DFT results

Ge6SiC5 (space group Cm) | SevenNet-0 (machine-learned potential) (remark: doubtful: it relaxed to a cell whose proportions differ from the given one's by over 8%) | E_form: 0.62 eV per atom